Computed values

When an O atom (bonded to 1 In and 2 Ga; to 2 In and 1 Ga without the defect; 2.89 Å from the defect) at an O vacancy (charge 0; the missing O was bonded to 1 Ga and 2 Zn; nearest metals Ga at 1.4 Å, Zn at 1.8 Å, Zn at 1.9 Å, Ga at 2.9 Å and Ga at 3.0 Å) in a-InGaZnO4 (cooling rate 3 K/ps) is calculated with r²SCAN (remark: such values missed their lab check; a learned potential made the glass; the sign means little, as η is near 1), the quadrupole coupling C_Q of ¹⁷O is -3.68 MHz and the field-gradient asymmetry η is 0.95.